DFT results

At the HSE03 level, a (1 0 1)-oriented surface of Hf₂Ni₂Sn in P4₂/mnm (film thickness 9.7 Å) shows a computed VBM–CBM gap of 0.00 eV.
According to PBEsol+DMFT, Co₂ScZr in Fm3̄m has a largest persistent d-electron local moment in the paramagnet of 0.349 Bohr magnetons, a largest unscreened (instantaneous) d-shell local moment of 1.449 Bohr magnetons and a quasiparticle mass enhancement 1/Z of 1.587.
According to HSE06, a (1 1 0)-oriented surface of Ag₅ScY₄ in P4/mmm (film thickness 9.9 Å) has a work function Φ of 3.29 eV.
At the PBEsol level, Mn10Ge3Si3 in P-62m shows a density of states within about 0.4 eV of the Fermi energy of 0.930 states/eV per atom, a spin polarisation in the vicinity of the Fermi level of 2.25 % and a maximum local spin moment of 2.759 Bohr magnetons.
According to PET-MAD-S 1.6 (machine-learned potential), Sn substituting for Sb in InAlPSb in Pmc21 (1 in 8) has a substitutional energy of 0.78 eV.
At the r2SCAN level, a (112̄0)-oriented surface of ordered ScSe₀.₅S₀.₅ in P6₃/mmc (film thickness 7.3 Å) shows a density of states within about 0.4 eV of the Fermi energy of 0.677 states/eV per atom.
At the r2SCAN level, a neutral Si-on-Al antisite (8-fold site) in Fe5Al4Si in P4/mmm (40-atom cell) shows a density of states within about 0.4 eV of the Fermi energy of 0.779 states/eV per atom, a spin polarisation in the vicinity of the Fermi level of -52.64 % and a maximum local spin moment of 1.085 Bohr magnetons.
According to rMS-RPBEl, Co₄MnSn₆V in Immm has a magnetic moment of 0.64 μ_B/atom.
At the PBEsol+DMFT level, Cu₃Ni in P6̄m2 shows a largest persistent d-electron local moment in the paramagnet of 0.184 Bohr magnetons, a largest unscreened (instantaneous) d-shell local moment of 0.997 Bohr magnetons and a quasiparticle mass enhancement 1/Z of 1.577.
At the HSE12 level, a (0001)-oriented surface of AlGa₂Pt₂ in P3̄m1 (film thickness 10.3 Å) (remark: doubtful: it includes the strain energy of another functional's geometry) shows a surface energy σ of 1.34 J/m².
According to PBEsol, a (1 1 0)-oriented surface of Ba₂MgSr₈ in C2/m (film thickness 12.1 Å) has a density of states within about 0.2 eV of the Fermi energy of 1.552 states/eV per atom.
According to PBEsol+DMFT, Fe₃PW₂ in P6₃/mmc has a largest persistent d-electron local moment in the paramagnet of 0.796 Bohr magnetons, a largest unscreened (instantaneous) d-shell local moment of 1.910 Bohr magnetons and a quasiparticle mass enhancement 1/Z of 1.962.
According to PBEsol, the neutral point defect V_{Sc} (8-fold site) in Cu₂IrSc₄Zn in R3̄m (32 atoms/cell) has a density of states within about 0.4 eV of the Fermi energy of 0.708 states/eV per atom.
According to SOGGA, a (1 0 0)-oriented surface of Co₂LaP₂ in P4/nmm (film thickness 6.0 Å) (remark: doubtful: it includes the strain energy of another functional's geometry) has a surface energy σ of 1.70 J/m².
According to LDA (VWN), the (100) surface of Sc2Ru3In in Cmmm (8.8 Å film) has a density of states within about 0.2 eV of the Fermi energy of 1.123 states/eV per atom.
At the OFR2 level, the neutral point defect Sn_{Sc} in Cu₄Sc₃Sn₂ in P31m (vs. pure elements, 27 atoms/cell) (remark: doubtful: it includes the strain energy of another functional's geometry) shows a defect formation enthalpy ΔHf of 2.04 eV.
According to r2SCAN+SOC, the point defect Cu_{Ag} (site 2 of 2) in 4H hexagonal Ag (1 in every 36 substituted) has a substitutional energy of 0.42 eV.
According to r2SCAN+SOC, the neutral point defect Ge_{As} in AsGeLa₂Ni₂ in P6̄m2 (24 atoms/cell) has a density of states within about 0.4 eV of the Fermi energy of 0.730 states/eV per atom.
As measured, NiSi2 (Fm-3m) has a work function of 5.03 eV. According to r2SCAN+rVV10, a (3 1 1)-oriented surface of NiSi₂ in Fm3̄m (film thickness 14.6 Å) has a work function Φ of 5.02 eV.
At the PBEsol level, the neutral point defect V_{La} (next to 2 Al, 2 Bi and 8 La) in AlBiLa₆ in P4/mmm (32 atoms/cell) shows a density of states within about 0.4 eV of the Fermi energy of 1.235 states/eV per atom.
According to HSE06, a nanosheet of HfMo₂O₈ in P3̄m1 (2-layer slab) has a computed Eg^dir of 4.891 eV.
At the r2SCAN-L level, the point defect Br_{S} in AgCu₂S₄Ti in I4̄2m (1 in every 16 substituted) (remark: doubtful: it includes the strain energy of another functional's geometry) shows a substitutional energy of -0.67 eV.
According to r2SCAN, vanadium at a substitutional site in hexagonal diamond Si in P6₃/mmc (1 in every 36 substituted) (remark: doubtful: it includes the strain energy of another functional's geometry) has a substitutional energy of 2.77 eV.
At the MACE-MPA-0 (machine-learned potential) level, a (1 1 0)-oriented surface of CoGaMo in F4̄3m (film thickness 7.9 Å) shows a surface energy σ of 1.98 J/m².